W2AlN in #194, -2% (11-20) biaxial strain by GGA-PBE -> V/N 13 Å^3/atom
TiNi3GeSi3 in #6 by GGA-PBEsol -> V/N 13 Å^3/atom
Au2ScGaSe4 in #164 by r2SCAN+D3(BJ) -> V/N 24 Å^3/atom
Ga3P2Sb in #119, -4.5% (110) biaxial strain by GGA-PBE -> V/N 23 Å^3/atom